Simulation summary

Calculations on a single Mn adatom on Si(100)-(2×1), with one H on each dimer atom (including any reaction with the surface) with r²SCAN+rVV10 (remark: this method missed its lab check; an atom lies within the surface; it reacts with the surface, and a lower structure may well be missing) yield an atomic binding energy to the surface, referenced to the atom in vacuum (positive if bound) of 1.76 eV.